Simulation summary

[DFT-r2SCAN] Ni₅Pd (space group P4/mmm, No. 123): bulk modulus = 210 GPa
[AM05] TaW₂Ga (space group Ama2, No. 40), lattice parameters set to TaW₂Sn values: density of states N(E) averaged over approximately EF ± 0.2 eV = 0.450 states/eV per atom
[DFT-PBEsol] Sc₄PdCu₂Ga (space group R3̄m, No. 166), +0.5% biaxial strain parallel to (112̄0): volume = 17.3 Å³ per atom
[DFT-PBEsol] B2 NiMn, uniaxially strained by +2% along [001], zero transverse strain: average nearest-neighbor distance = 2.502 Å, shortest Mn–X distance (X in the first shell) = 2.502 Å, longest Mn–neighbour distance in the first coordination sphere = 2.502 Å
[DFT-r2SCAN] HfIrAg (space group Cmcm, No. 63): volume = 17.6 Å³ per atom
[MACE-MPA-0 (machine-learned potential)] MnAu₂In (space group Pmmm, No. 47): volume = 18.5 Å³ per atom
[r²SCAN+D3(BJ)] FeV₂S₆ (space group C2/m, No. 12), +1% uniaxial strain parallel to [010]: longest V–neighbour distance in the first coordination sphere = 2.499 Å, mean lateral strain ε_lat = -0.320 %
[rev-vdW-DF2] Pt₃MoSe₆Te₂ (space group Pmm2, No. 25): volume = 21.9 Å³ per atom
[DFT-PBEsol] CoNiAl2 (space group P21/m): density of states N(E) averaged over approximately EF ± 0.2 eV = 0.642 states/eV per atom, arithmetic mean of the Voigt and Reuss shear moduli = 66.14 GPa, Hill Young's modulus EH = 174.7 GPa, Poisson's ratio νH in the Hill approximation = 0.321, isotropic aggregate VP = 6.499 km/s, isotropic aggregate VS = 3.340 km/s
[MEAM (force field)] Mn₅CoNi (space group R3m, No. 160), -1% biaxial strain parallel to (0001): volume = 11.9 Å³ per atom
[DFT-PBEsol] KLiNb₂S₆ (space group R3, No. 146), +3% biaxial (101̄0) strain at constant perpendicular cell length: calculated band-gap energy = 1.13 eV
[PBEsol+D3(BJ)] SrAgTeBr (space group P4/nmm, No. 129), lattice parameters set to SrAgTeCl values: hole effective mass (harmonic mean over directions) = 0.434 mₑ
[MS-PBEl] Mn₂PdAl₃ (space group P4/mmm, No. 123), spins antiparallel between neighbouring (100) planes: net magnetic moment μ = 0.00 μB/atom
[TPSS] BaPbHgO₂I₂ (space group Cm, No. 8): hole effective mass (harmonic mean over directions) = 1.324 mₑ
[SevenNet-0 (machine-learned potential)] Ni₆AgCu (space group C2/m, No. 12): ΔEf = 0.13 eV atom⁻¹
[DFT-r2SCAN] Pd₅PbAs (space group P4/mmm, No. 123): ΔEf = -0.37 eV atom⁻¹
[vdW-DF-cx] Al₆Ge₅ (space group R3̄c, No. 167): hole effective mass (harmonic mean over directions) = 0.295 mₑ
[mBEEF] Li₂CaAg₂As₂ (space group R3̄m, No. 166): ΔEf = -0.72 eV atom⁻¹
[r²SCAN+SOC] GdCuO₃ (space group R3̄c, No. 167) (remark: doubtful): net magnetic moment μ = 1.40 μB/atom
[DFT-PBEsol] Zr6NiGe2 (space group P-62m): volume = 19.1 Å³ per atom
[DFT-r2SCAN] NaBaCdBi (space group P4/nmm, No. 129) (remark: without LO-TO splitting): maximum zone-center phonon frequency (no LO-TO splitting) = 130 cm^-1
[LAK] Pb₂ZrO₄ (space group I4/mmm, No. 139): ΔEf = -2.31 eV atom⁻¹
[TASK] double perovskite Sr₂AlTaO₆, +1% uniaxial strain parallel to [110]: strong optical absorption onset E_onset at 10 μm⁻¹ = 5.431 eV, power reflection coefficient at 589 nm = 10.43 %, optical constant n at 589 nm = 1.954, extinction coefficient at 589 nm = 0.000, optical constant n at 193 nm = 1.951, extinction coefficient at 193 nm = 1.466
[MACE-MPA-0 (machine-learned potential)] FeAu₄PdSb (space group P4/mmm, No. 123) (remark: not the ground state): bulk modulus = 97 GPa
[MVS] NaCaYF₆ (space group P3, No. 143) (remark: doubtful): hole effective mass (harmonic mean over directions) = 4.563 mₑ
[SevenNet-0 (machine-learned potential)] CeCu2Al3 (space group P6/mmm) (remark: without LO-TO splitting): maximum zone-center phonon frequency (no LO-TO splitting) = 417 cm^-1
[DFT-PBEsol] Ca2NiPdO6 (space group R3) (remark: doubtful): hole effective mass (harmonic mean over directions) = 4.487 mₑ
[rSCAN] Rb₂MgCdF₆ (space group Fm3̄m, No. 225), -1% biaxial strain parallel to (001): calculated band-gap energy = 5.89 eV
[r²SCAN+D3(BJ)] C₃₂H₃₄N₂O₂S₂ (space group P1̄, No. 2), at 4.5 GPa: lowest Γ-point phonon frequency excluding acoustic modes (imaginary reported as negative) = 57.94 cm^-1
[HSE06@PBE] InAlPAs (space group Pmm2): calculated band-gap energy = 1.79 eV
[PET-OMAD-S (machine-learned potential)] Sr2IrPt3In4 (space group P-4m2), on the lattice of Sr2IrPt3Al4: arithmetic mean of the Voigt and Reuss shear moduli = 16.77 GPa, Hill Young's modulus EH = 48.82 GPa, elastic constant C11 = 200.1 GPa, elastic constant C12 = 170.7 GPa, elastic constant C13 = 212.5 GPa, elastic constant C33 = 267.1 GPa
[r²SCAN+rVV10] SiTe (space group Cmc2₁, No. 36), P21 starting geometry: volume = 28.7 Å³ per atom